Compound & System & Theory & Remark & Result \\
\hline
a-InGaZnO$_{4}$ & Zn atom (bonded to 4 O; 3.88 Å from the defect) at interstitial H (charge +1; as a hydroxyl; nearest metals Ga at 2.4 Å, Ga at 2.5 Å, Zn at 2.7 Å, Ga at 3.0 Å and Ga at 3.1 Å) & DFT-r2SCAN & such values missed their lab check; a learned potential made the glass; the sign means little, as η is near 1 & electric quadrupole interaction constant C_Q(⁶⁷Zn) 20.5 MHz; electric-field-gradient (EFG) asymmetry η 0.90 \\
amorphous multicomponent oxide with In, Ga and Zn cations in a mole ratio of 2:1:1 & Zn atom (bonded to 4 O; 3.73 Å from the defect) at an O vacancy holding one H (charge -1; as H on metal; the missing O was bonded to 4 In; nearest metals In at 1.9 Å, In at 2.4 Å, In at 2.7 Å, In at 2.9 Å and In at 3.5 Å) & LAK on r²SCAN geometries & such values missed their lab check; a learned potential made the glass; it may ionize in a larger cell; metals trap two of the electrons, and in HSE06 such forms are almost never as stable as charge +1 & electric quadrupole interaction constant C_Q(⁶⁷Zn) 21.0 MHz \\
amorphous multicomponent oxide with In, Ga and Zn cations in a mole ratio of 1:3:6 & Zn atom (bonded to 4 O; 2.98 Å from the defect) at an O vacancy (charge +2; the missing O was bonded to 1 In and 2 Zn; nearest metals In at 2.1 Å, Zn at 2.3 Å, Zn at 3.0 Å, Ga at 3.3 Å and Zn at 3.4 Å) & DFT-r2SCAN & such values missed their lab check; a learned potential made the glass & electric quadrupole interaction constant C_Q(⁶⁷Zn) 15.6 MHz; electric-field-gradient (EFG) asymmetry η 0.72 \\
amorphous multicomponent oxide with In, Ga and Zn cations in a mole ratio of 2:3:1 & Zn atom (bonded to 5 O at 1.92 to 2.33 Å), quenched, defect-free, sample ID 2 & LAK on r²SCAN geometries & such values missed their lab check; a learned potential made the glass & electric quadrupole interaction constant C_Q(⁶⁷Zn) 28.1 MHz \\